Simulation summary

PET-OMAD-S (machine-learned potential) run on Mg4HgSeTe4 (Imm2, No. 44) finished: incompressibility = 36 GPa
PET-OMat-S (machine-learned potential) run on ZrTiPd (I4mm, No. 107) finished: incompressibility = 123 GPa
PET-OMat-S (machine-learned potential) run on HfMnCuRh (F-43m, No. 216) finished: incompressibility = 143 GPa
DFT-PBEsol run on ordered ScSe0.5S0.5 (P63/mmc, No. 194) finished: incompressibility = 102 GPa
DFT-PBEsol run on TiWIr6 (P4/mmm, No. 123) finished: incompressibility = 355 GPa
DFT-r2SCAN run on A15 Nb3Rh finished: incompressibility = 215 GPa
DFT-PBEsol run on ScLiZnAl (F-43m, No. 216) finished: incompressibility = 74 GPa
PET-OMat-S (machine-learned potential) run on La3FeSb (P4mm, No. 99) finished: incompressibility = 44 GPa
PET-OMat-S (machine-learned potential) run on Ag4Pb2S2Te3Se (P1, No. 1) finished: incompressibility = 37 GPa
PET-OMAD-S (machine-learned potential) run on IrRh3In4 (Im-3m) finished: incompressibility = 164 GPa
SevenNet-l3i5 (machine-learned potential) run on CsRb2ScP2O8 (P-3m1, No. 164) finished: incompressibility = 58 GPa
rigid-ion Morse (force field) run on Sr3Sc4O9 (R-3m, No. 166) finished: incompressibility = 131 GPa